First-principles data

Compound  Space group  System  Functional  Result
monoclinic C<sub>5</sub>H<sub>13</sub>Cl<sub>3</sub>N<sub>2</sub>Mg  P2<sub>1</sub>  -  HSE06+D3  calculated energy gap 6.96 eV
L12 Ir<sub>3</sub>Ti  Pm-3m  under 8 GPa  WC  density of states N(E) averaged over approximately E<sub>F</sub> ± 0.2 eV 0.662 states/eV per atom; Fermi-surface average of v<sub>F</sub> 4.977 10⁵ m/s